CrSn2O6 (Pbcn); r²SCAN+U+rVV10; theoretical energy band gap: 0.57 eV